First-principles data

| Formula | Space group | Theory | Volume [Å³ per atom] |
|---|---|---|---|
| MgCd2S2Te | P3m1, #156 | DFT-r2SCAN | 27.6 |